Within PBEsol, AlBAs2 (P-4m2) (-1% equibiaxial strain in (001)) is found to have a cell length a of 3.605 angstrom, a length of lattice vector c of 5.451 angstrom, a ρ of 4.398 g/cm³, a mean nearest-neighbour distance of 2.201 angstrom, a shortest Al–neighbor distance in the first coordination shell of 2.397 angstrom and a distance from Al to its farthest first-shell neighbor of 2.397 angstrom.

Within PBEsol, NiAs-type VP (P63/mmc) is found to have a cell length a of 3.083 angstrom, a length of lattice vector c of 6.252 angstrom, a ρ of 5.285 g/cm³ and a mean nearest-neighbour distance of 2.369 angstrom. Measurements on it find a = 3.18, c = 6.22 Å (NiAs type) and a density of 4.7 g/cm³ (NiAs type, 298 K).